* ordered Hf₀.₅Zr₀.₅NiSn [#160]: DFT-PBE (remark: doubtful: it includes the strain energy of another functional's geometry) energy of formation -0.6 eV per atom
* ScAl2InO6 [R3]: MACE-MPA-0+D3(BJ) (machine-learned potential) energy of formation -2.9 eV per atom